Calculated properties

With DFT (PBEsol), we obtain for orthorhombic WMn intermetallic (Cmm2) an electronic density of states near the Fermi level (within about 0.2 eV) of 1.022 states/eV per atom, a spin polarisation in the vicinity of the Fermi level of 44.61 % and a maximum site-projected spin moment of 1.491 μ_B.
With optB88-vdW, we obtain for D022 niobium trialuminide (I4/mmm) an electronic density of states near the Fermi level (within about 0.2 eV) of 0.129 states/eV per atom.
With DFT-LDA, we obtain for a thin film exposing the (0001) face of Mg3Sn intermetallic (around 10 angstroms thick, outermost magnesium swapped out for zinc) (remark: doubtful) an electronic density of states near the Fermi level (within about 0.2 eV) of 0.461 states/eV per atom.
Calculations on the (001) surface plane of orthorhombic scandium aluminum arsenide (Sc2AlAs3) (Immm) (17.2 Å thick) with DFT (PBEsol) yield an electronic density of states near the Fermi level (within about 0.2 eV) of 0.187 states/eV per atom.
Calculations on the (110) surface plane of tetragonal Mn2ZnAl intermetallic (P4/mmm) (7.7 Å thick) with DFT-LDA yield an electronic density of states near the Fermi level (within about 0.2 eV) of 0.875 states/eV per atom, a spin polarisation in the vicinity of the Fermi level of -28.10 % and a maximum site-projected spin moment of 3.025 μ_B.
Calculations on the (100) surface plane of orthorhombic niobium tungsten molybdenum silicide (NbWMoSi6) (Fmm2) (4.6 Å thick) with DFT (PBEsol) yield an electronic density of states near the Fermi level (within about 0.2 eV) of 0.671 states/eV per atom.
Calculations on the (100) surface of W2Mo3 (C2/m) (3.5 Å film) with DFT (PBEsol) yield an electronic density of states near the Fermi level (within about 0.2 eV) of 1.074 states/eV per atom.
With r2SCAN+D3(BJ), we obtain for a sheet of 1T-VTe2 (P-3m1) (2 layers) an electronic density of states near the Fermi level (within about 0.2 eV) of 0.627 states/eV per atom, a spin polarisation in the vicinity of the Fermi level of 75.60 % and a maximum site-projected spin moment of 1.607 μ_B.
With DFT (PBEsol), we obtain for orthorhombic titanium niobium silicide (TiNbSi4) (Amm2) an electronic density of states near the Fermi level (within about 0.2 eV) of 0.415 states/eV per atom.
With DFT (PBEsol), we obtain for WC-type molybdenum mononitride(11-20) (P-6m2) (10.0 Å thick) an electronic density of states near the Fermi level (within about 0.2 eV) of 0.541 states/eV per atom.
With DFT (PBE), we obtain for the (110) surface plane of tetragonal RhPd intermetallic (P4/mmm) (9.6 Å thick) an electronic density of states near the Fermi level (within about 0.2 eV) of 1.835 states/eV per atom.
With r2SCAN meta-GGA, we obtain for monoclinic TiVGe2Si2(100) (C2) (4.2 Å thick) an electronic density of states near the Fermi level (within about 0.2 eV) of 0.496 states/eV per atom.
Calculations on the (100) surface of IrRh2Sn (I4/mmm) (5.9 Å film) with DFT (PBEsol) yield an electronic density of states near the Fermi level (within about 0.2 eV) of 0.898 states/eV per atom.
Calculations on a thin film exposing the (001) face of sodium thallide (NaTl) (film thickness ~8 Å) with DFT (PBEsol) yield an electronic density of states near the Fermi level (within about 0.2 eV) of 0.666 states/eV per atom.
With DFT (PBEsol), we obtain for a thin film exposing the (110) face of PtGa intermetallic (around 10 angstroms thick, outermost gallium swapped out for magnesium) an electronic density of states near the Fermi level (within about 0.2 eV) of 0.367 states/eV per atom.
With BLYP, we obtain for L10 iron palladium(110) (9.4 Å thick) an electronic density of states near the Fermi level (within about 0.2 eV) of 0.887 states/eV per atom, a spin polarisation in the vicinity of the Fermi level of -61.59 % and a maximum site-projected spin moment of 3.177 μ_B.